DFT results

Compound; Space group; Functional; Bulk modulus B0 [GPa]
CsLuZnF₆; #149; optB88-vdW; 38